Computed values

a free-standing (011) slab of polar orthorhombic (Pca21) ZrO2 with 5 cation layers (polar axis c, bare) was studied in one-shot HSE06 on r²SCAN+rVV10 orbitals and geometries (remark: not checked against measurements; it may have no barrier to the lower form; only metastable; the k-mesh can miss a band edge), where its ionisation energy (polarization's positive face) equals 5.63 eV, its ionisation energy (polarization's negative face) equals 6.94 eV, its electron affinity (polarization's positive face) equals 1.48 eV, its electron affinity (polarization's negative face) equals 2.79 eV and its calculated band gap (counting any surface states) equals 4.15 eV.

Within r²SCAN+rVV10, a vacuum-separated HfO2 (-111) slab containing 5 cation layers and constructed from the monoclinic structure (space group P21/c) (1×2 cell, bare) (remark: the same calculation in HSE06 missed its lab check; the k-mesh can miss a band edge) is found to have an ionisation energy (from the bulk band edge, mean of both faces) of 7.28 eV.

Within HSE06 on r²SCAN+rVV10 geometries, a vacuum-separated Hf0.5Zr0.5O2 (100) slab containing 6 cation layers and constructed from the monoclinic structure (space group P21/c) (Hf and Zr in alternate planes, 1×2 cell, bare) (remark: not checked against measurements; the k-mesh can miss a band edge) is found to have an ionisation energy (mean of both faces) of 8.25 eV, an electron affinity (mean of both faces) of 3.20 eV and a calculated band gap (counting any surface states) of 5.05 eV.